DFT results

NaBiBe4N4 (I422); r2SCAN; heat of formation: -0.58 eV/atom
CsLuS2 (P63/mmc); r2SCAN+rVV10; heat of formation: -2.12 eV/atom